First-principles data

According to HSEsol, the Y2ZrIr3(10-10) surface in P63/mmc (9.8 Å film) has a computed bandgap energy of 0.00 eV.
At the r2SCAN meta-GGA level, the (101) surface plane of Gd2O2Te (gadolinium oxytelluride) in I4/mmm (11.2 Å film) shows an ionisation energy of 2.84 eV.
At the r2SCAN meta-GGA level, the Ca2BiS(11-20) surface in R-3m (6.0 Å film) shows a mean nearest-neighbour distance of 2.861 angstrom, a separation of the film's two opposite outermost atomic planes of 4.088 angstrom and a shortest interatomic contact of 2.756 angstrom.
According to HSE06 hybrid DFT, the LaAg2Zn(11-20) surface in R-3m (6.9 Å film) has a computed bandgap energy of 0.00 eV.